Computed values

Within r2SCAN meta-GGA, interstitial Ag at the full screw dislocation core in CdTe [F-43m] (Burgers vector 1/2⟨110⟩, line along ⟨110⟩, core structure: shuffle set, in the middle of a six-membered ring, one defect per 18.5 Å of line) is found to have a distance from Ag to its nearest atom (in the bulk, charge +1) of 2.89 Å and a Löwdin charge of Ag (in the bulk, charge +1) of 0.49 e.